Computed values

Within PBE, wurtzite BeS (P63mc) is found to have a bulk modulus of 93 GPa. When BeS (F-43m) is measured, the bulk modulus is 105 GPa.
Within MACE-MPA-0 (machine-learned potential), Pb<sub>2</sub>ZrHfO<sub>6</sub> (No. 160) is found to have a lowest optical phonon at the zone centre (negative if imaginary) of -57.45 cm⁻¹.
Within PET-OMAD-S+D3(BJ) (machine-learned potential), Al<sub>2</sub>InGaO<sub>6</sub> (No. 146) (-1.6% uniaxial strain along [11-20]) is found to have a volume of 9.5 Å³ per atom.
Within r2SCAN, InAl<sub>2</sub>BP<sub>4</sub> (No. 156) (-0.75% uniaxial strain along [0001]) (remark: without LO-TO splitting) is found to have a highest zone-center phonon of 702 cm⁻¹.
Within PBE, Sn3Si5 (Pm) is found to have a density of states within about 0.4 eV of the Fermi level of 0.171 states/eV per atom.
LaAlO<sub>3</sub> (No. 74) was studied in PBEsol, where its computed smallest direct gap equals 3.785 eV. Measurements on LaAlO3 (perovskite, R-3c) find a band gap of 5.6 eV.
Within PBE, α-cristobalite SiO<sub>2</sub> (at 6 GPa) is found to have an electron effective mass of 0.50 electron masses. When SiO2 (amorphous) is measured, the electron mass is 0.5 m_e (film, tunnelling effective mass, thermally grown thin oxide, Fowler-Nordheim tunnelling).
Within PBE, BaCdF<sub>4</sub> (No. 166) (remark: doubtful) is found to have a hole mass (harmonic mean over directions) of 3.889 m_e.